| Crystal | Symmetry | Case | Functional | Calculated band gap Eg [eV] | measured |
|---|---|---|---|---|---|
| MgSc2Ir(110) | P4/mmm | 13.2 Å thick film | r²SCAN | 0.00 | - |
| Ag2GeS2Se(110) | Cmc21 | 18.0 Å thick film | HSE | 1.84 | - |
| TaNb5Ru6 | Immm | - | HSE | 0.00 | - |
| Au2GeSb(100) | Pmmn | 12.5 Å thick film | r²SCAN | 0.00 | - |
| CsRbY2Se4(11-20) | P-6m2 | 4.2 Å thick film | N12-SX | 3.58 | - |
| InGa3P2Sb2 | C2 | - | DD-RSH-CAM | 1.03 | - |
| MgGeSbAs | I212121 | - | LDA | 0.30 | - |
| WRh3Al2 | P4/mmm | - | r2SCAN-L | 0.00 | - |
| AgSbOS | P4/nmm | - | HSE06+D3 | 0.91 | - |
| Y4Zn3Sn(10-10) | R-3m | 7.3 Å thick film | r2SCAN+rVV10 | 0.00 | - |
| ScNb2B6 | P6/mmm | (10-10) surface, 18.6 Å film | LDA | 0.00 | - |
| Pt2PdNi3 | P3m1 | - | GGA-PBEsol | 0.00 | - |
| Pt3AgCu8(001) | C2/m | 6.4 Å thick film | HSE | 0.00 | - |
| TeO2 (tellurium(IV) oxide) | Fdd2 | (010) face, 10.6 Å thick film | HSE | 4.56 | bulk TeO2 (amorphous): optical gap = 3.79 eV (bulk glass) |
| TiTa2Ru5Al2 | P4/mmm | (110) surface, 8.7 Å film | HSE | 0.00 | - |
| Pd3Au3Cu2(100) | Immm | 3.9 Å thick film | HSE12 | 0.00 | - |